First-principles data

At the LAK on r2SCAN geometries level, β-phase Ga2O3 (C2/m) at a doping level of 1.6×10²¹ cm⁻³ (Si substituting for 4.17% of the Ga atoms) (neutral impurity under periodic boundary conditions, site surrounded by 4 O, site-symmetry group m (C_s), cell held at the undoped r2SCAN lattice, without spin-orbit coupling) (remark: not checked against measurements) shows a penetration of the Fermi level into the conduction band of 1.324 eV.
According to HISS, substitutional Mn (Mn_Si) in diamond cubic Si (Fd-3m, cubic) (μ_tot(q = 0) = 3 μB, μ_tot(q = -1) = 4 μB) (remark: may be a broken-symmetry spin state; such values missed their lab check) has a vertical emission energy for radiative electron capture at charge state 0 of 0.54 eV, a vertical photoionisation energy for electron release from charge state -1 of 0.78 eV, an E_em for hole capture at q = -1 (vertical, if radiative) of 0.65 eV and an optical ionization energy (vertical) for hole detrapping from charge 0 of 0.88 eV.
According to scalar-relativistic ωB97M-V, an isolated pair of neutral S and Ge atoms (lowest electronic state found, head-on collision, by centre-of-mass energy) (remark: not checked against measurements) has an internuclear separation at closest approach for E = 1000 eV of 0.502 Å and an internuclear separation at closest approach for E = 3000 eV of 0.3318 Å.
According to r2SCAN+rVV10 on rescaled rev-vdW-DF2 geometries, Ga in place of one Si atom 1.4 Å below the Si-terminated NiSi2(111) surface (remark: the same calculation in rev-vdW-DF2 missed its lab check on pure metals) has a reaction energy of Ga-for-Si substitution by GaH3 gas, with 3/2 H2(g) and solid Si as by-products of -1.53 eV and a segregation energy relative to the equivalent site 4.6 Å below the surface (negative if this site is favored) of 0.32 eV.
At the B2GP-PLYP-D3(BJ)//ωB97X-D3(BJ) level, the gas-phase dissociative ionization e⁻ + RuO2I2 → RuO2I⁺ + I + 2 e⁻ (remark: not checked against measurements; includes a large, rough spin-orbit shift; a ground state's spin is unsure) shows a 0 K thermochemical threshold energy of 11.61 eV.
At the transition-state theory with Eckart tunneling on PW6B95-D3(BJ)//ωB97X-D3(BJ) level, the gas-phase reaction Hf(N(CH3)2)3Cp + SiH3OH → Hf(N(CH3)2)3(OSiH3) + CpH (second reactant: a molecular model of a lone silanol, in its smallest model; surface modeled: silica) (remark: not checked against measurements) shows a log10 k at 100 °C (high-pressure limit, k in cm³ molecule⁻¹ s⁻¹) of -22.5, a log10 k at 200 °C (high-pressure limit, k in cm³ molecule⁻¹ s⁻¹) of -21.0, a log10 k at 300 °C (high-pressure limit, k in cm³ molecule⁻¹ s⁻¹) of -20.0 and a log10 k at 400 °C (high-pressure limit, k in cm³ molecule⁻¹ s⁻¹) of -19.3.
At the HSE06 ΔSCF on r2SCAN+rVV10 geometries level, a surface Al atom (bonded to 3 O, and to O of the adsorbate; 0.3 Å above the adsorbate-free surface's top heavy atom) beside intact adsorbed EtCOOH on bare (0001) surface of α-Al2O3 (adsorption density 0.73 nm⁻²) (remark: at best metastable, as a reacted form is lower) shows an Al 2p3/2 BE shift from the substrate signal of -0.07 eV.
At the HISS level, an O vacancy with added NH near the interface of amorphous HfO2 on amorphous In2O3 (6.5 Å into the amorphous In2O3 from interface 1) (remark: one site in one model; shallow levels aren't counted; the passivant doesn't stay bonded at the defect) shows a q(E_F = E_VBM), a-In2O3 of 2 e and an equilibrium charge state at E_F = E_C in a-In2O3 of 0.00 e.
According to HSE06-D3(BJ)//r2SCAN+rVV10 with a ωB97M-V cluster correction, the reaction Si2H6(g) → SiH3* + SiH3* (dissociative adsorption; SiH3 goes to the P atom and SiH3 to the Si atom) at the two atoms of one dimer (bare Si and bare P) on 2×1-reconstructed Si(001), otherwise H-terminated (surface supercell of 2.36 nm²) (remark: not checked against measurements) has a precursor-state adsorption energy before reaction (negative = bound) of -0.56 eV.
At the CCSD(T)//ωB97X-D3(BJ) level, gaseous AlH2(SH) (name: dihydrido(sulfanyl)aluminium) (remark: not checked against measurements) shows a vertical ionization energy of 10.31 eV, an adiabatic ionization energy of 9.76 eV, an EA (adiabatic) of 0.44 eV and a VDE (anion) of 1.26 eV.
According to ωB97M-V//ωB97X-D3(BJ), the Al(NH2) + NH2⁺ product channel in the gas-phase dissociation of Al(NH2)2⁺ (remark: not checked against measurements) has a 0 K dissociation energy of 7.10 eV.
According to RPBE-D3//r2SCAN+rVV10, H2S/GaN(10-10)-(NH2,H) with one NH2 on every top Ga and one H on every top N (associative (non-dissociative) adsorption at 1.01 nm⁻²) (remark: not checked against measurements) has an E_ad (negative values indicate attraction to the surface) of -0.41 eV.
According to RPBE//r2SCAN+rVV10, the removal of one surface atom as RuO4(g) on O adsorbed on clean RuAl(110), coverage 4.0 nm⁻² (cell area 1.00 nm²) (remark: not checked against measurements; an upper bound; r2SCAN+rVV10's magnetism here may be an artefact; this coverage is unstable against its neighbours, or a lower structure was missed) has a removal energy at the easiest site found, with any ligands taken from the surface of 7.77 eV.
According to ωB97M-V//ωB97X-D3(BJ), gaseous Ni(allyl) (name: (allyl)nickel) (remark: spin-contaminated) has a cation energy change on optimisation from the neutral molecule's geometry of -0.20 eV.
At the DD-PBE0 on HSE06 geometries level, C on O's site next to F on O's site in monoclinic HfO2 (P21/c) (charge +2, spin 1/2, on the O site with 3 Hf at a mean 2.08 Å and the O site with 3 Hf at a mean 2.08 Å, about C1 symmetry, nucleus: Hf with 5 O at 2.09 to 2.16 Å, 1 C at 2.20 Å and 1 F at 2.25 Å, 2.2 Å from the atom with the most spin) (remark: the isotropic part lacks core polarization) shows an isotropic hyperfine coupling constant of ¹⁷⁷Hf of 2.58 MHz and a ¹⁷⁷Hf anisotropic hyperfine parameter b (A∥ = a + 2b) of 4.23 MHz.
At the r2SCAN+rVV10//rev-vdW-DF2 level, H2 on Al-terminated Al3Ta(110) (remark: the same calculation in rev-vdW-DF2 missed its lab check) shows an adsorption energy, with more negative values meaning stronger binding of -0.05 eV.
At the r2SCAN+rVV10//PBE0-D3(BJ) level, the gas-phase reaction Al(C2H5)Cl2 → Al(CH2)Cl2 + CH3 (remark: not checked against measurements) shows a Δ_rH(298 K) of 317.4 kJ/mol.
According to r2SCAN-D4/SMD//B3LYP-D4, the aqueous cleavage of the Ga-N bond of [Ga(OH)3-NH2]⁻ (a cluster model of GaN in an alkali) by H2O2 (keeping its O-O bond) (3 further explicit waters, etchant at 1 mol/L, a path on which the metal first binds the new group) (remark: this method missed its lab check; includes the metal's uptake of water; the metal may hold too few waters) has a ΔG_RC relative to isolated reactants (T = 25 °C) of -54.0 kJ/mol, a ΔG of TS1 for Ga-O bond formation at 25 °C with respect to the separate reactants of -24.3 kJ/mol, a Gibbs free energy of the intermediate (bond intact, new non-water ligand on the metal) relative to the separated reactants at 25 °C of -55.3 kJ/mol, a G(TS2) − G(separated reactants) for the Ga–N bond-breaking step at 25 °C of -35.6 kJ/mol and a G(product complex) − G(separated reactants) at 25 °C of -55.8 kJ/mol.
At the r2SCAN+rVV10 level, the reaction GeH4(g) → GeH3* + H* (dissociative adsorption; GeH3 goes to the Ge atom and H to the Si atom) at the two atoms of one dimer (bare Si and bare Ge) on 2×1-reconstructed Si(001), otherwise H-terminated (surface supercell of 2.36 nm²) (remark: not checked against measurements) shows a precursor-state adsorption energy before reaction (negative = bound) of -0.39 eV and a reaction energy ΔE, separated reactants → product of -2.26 eV.
At the HSE06 level, a near-interface dangling-bond defect on a Si atom bonded to three other Si atoms, in ZrO2/SiO2 on (001) silicon (0.6 Å beneath the top (001) surface of Si in contact with SiO2, interface 1) (remark: one site in one model) shows an integrated spin density in charge state 0 of 1 μB, a minimum bond length at the Si atom (Si–Si bond), charge state 0 of 2.348 Å, a Q(Si) from IAO analysis, charge state 0 of -0.04 e and a largest Hirshfeld-projected spin on any one atom, an Si atom, charge state 0 of 0.59 μB.
According to transition-state theory on rev-vdW-DF2//r2SCAN+rVV10, the reaction [C4H9S]* + SiH3(NiPr2) → NiPr2* + [C4H9S]SiH3 (SiH3(NiPr2) = (diisopropylamino)silane) at a full inhibitor layer of butanethiol (bound by BuSH → C4H9S* + ½ H2; 6.1 per nm²), less one molecule per cell, on bare Cu(111) (1.48 nm² cell, gas at 10 Pa) (remark: not checked against measurements; a surface atom is drawn up, over an unknown barrier; from a constrained structure, not a true saddle; the final products' energy is unknown; with estimated vibrations) has a log10 of the net rate per site in s⁻¹ at 150 °C, for this reaction in the absence of competing ones of -37.3, a log10 of the net rate per site in s⁻¹ at 250 °C, for this reaction in the absence of competing ones of -30.5 and a log10 of the net rate per site in s⁻¹ at 350 °C, for this reaction in the absence of competing ones of -25.7.
According to r2SCAN+rVV10, the etch step *Au + *Br → AuBr(g) (the Au is an adatom, and takes Br from the terrace) on Au(111) with a terrace Br density of 0.9 per nm² (cell area 1.16 nm²) (remark: another form of the site takes a further ligand with no barrier) has a zero-point contribution to ΔE_rxn to the separated products of -0.02 eV.
At the r2SCAN level, wurtzite AlN with Sr on 4.17% of the cation sites and Hf on 4.17% of the cation sites (stress-free, one quasi-random Al44Sr2Hf2N48 cell, single domain) (remark: not checked against measurements) shows a stiffness tensor element c11 of 356 GPa, a stiffness tensor element c12 of 136 GPa, a stiffness tensor element c13 of 111 GPa, a stiffness tensor element c33 of 328 GPa and a stiffness tensor element c44 of 108 GPa.
According to r2SCAN on HSE06 geometries, Ga on Zn's site next to a vacancy of Zn in InGaZnO4 (P2/m) (Ga and Zn ordered in rows, charge 0, spin 1/2, about Cs symmetry, nucleus: In with 6 O at 2.14 to 2.22 Å, 3.98 Å from the atom with the most spin) (remark: this charge is never the stable one) has a ¹¹⁵In nuclear quadrupole coupling constant of 147 MHz and a spin density integrated over the atom's Voronoi cell of 0.000 electrons.
According to PBEsol on rescaled r2SCAN geometries, a freestanding 2.35 nm thick membrane with (0001) surface orientation, made of Ru (P63/mmc, hexagonal) (thickness of 11 atomic planes) (remark: this method missed its lab check on elements' work functions) has a work function of 5.13 eV.
At the optB88-vdW//rev-vdW-DF2 level, scission of surface-bound Pt(CH2CHCH2)(CH2CCH2) into surface-bound Pt(CH2CHCH2) and CH2CCH2 on Pt(111) (remark: this method puts whole depositions too far uphill) shows a reaction energy with each species adsorbed separately of 0.00 eV.
At the PBEsol on rescaled r2SCAN geometries level, H trapped at a vacancy of C in ZrC (Fm-3m) (H next to 6 Zr, including the vacancy's formation, H taken from H2 gas, removed C referred to the pure element) (remark: not checked against measurements) shows an E_sol (no ZPE) of -0.16 eV and an impurity solution energy after r2SCAN zero-point correction of -0.15 eV.
According to ωB97M(2) with measured sublimation enthalpies and rev-vdW-DF2's formation energy of the solid, the reaction Ti(N(CH3)2)4(g) + Al(C2H5)3(g) → TiAl(s) + 2 HN(CH3)2(g) + 2 CH3NCH2(g) + 3 C2H4(g) + 3/2 H2(g) (remark: the same calculation in ωB97M-V missed its lab check) has a ΔH_298K for the reaction of 5.32 eV.
At the B2GP-PLYP-D3(BJ)//ωB97X-D3(BJ) level, the gas-phase dissociation MnMe(CO)3 → MnMe(CO)2 + CO (remark: not checked against measurements; a ground state's spin is unsure; spin-contaminated) shows a ΔE_diss(0 K) of 1.93 eV.
At the HSE06 level, As replacing Zr (As_Zr) in baddeleyite (O2Zr) (0 charge state, S = 1/2, symmetry close to C1) (remark: this charge is never the stable one) shows a N↑ − N↓ summed over all As atoms of 0.35 electrons, a N↑ − N↓ summed over all O atoms of 0.63 electrons and a N↑ − N↓ summed over all Zr atoms of 0.02 electrons.
At the LAK on r2SCAN geometries level, an In atom (neighbours O at 2.10, 2.10, 2.27 and 2.32 Å; nearest metal Zn at 2.84 Å; 1.92 Å from the defect) with the most spin in its sphere at an O vacancy (charge +1; the missing O was bonded to 1 In and 3 Zn; nearest metals Zn at 1.9 Å, In at 1.9 Å, Zn at 2.3 Å, Zn at 2.5 Å and Zn at 3.5 Å) in a-In–Ga–Zn–O with cation ratio In:Ga:Zn = 1:1:2 (remark: not checked against measurements; a learned potential made the glass; the isotropic part lacks core polarization; this form is never the stable one in HSE06) shows an isotropic hyperfine constant A_iso of ¹¹⁵In of 3375 MHz, a smallest-magnitude principal value of the ¹¹⁵In hyperfine tensor of 3286 MHz, an intermediate-magnitude principal value of the ¹¹⁵In hyperfine tensor of 3286 MHz and a ¹¹⁵In hyperfine interaction along the principal axis of strongest coupling of 3551 MHz.
Experiment gives LuOs2 (P63/mmc) a = 5.262, c = 8.666 Å (MgZn2 type (C14)). At the PBEsol level, hexagonal Laves phase LuOs2 shows a lattice parameter along the a axis of 5.2248 Å and a lattice parameter c of 8.6367 Å.